When orthorhombic ordered W0.5Mo0.5Te2 (space group Pmmn) (-1.5% uniaxial strain along [001]) is calculated with LDA, the calculated minimum direct band gap is 0.847 eV.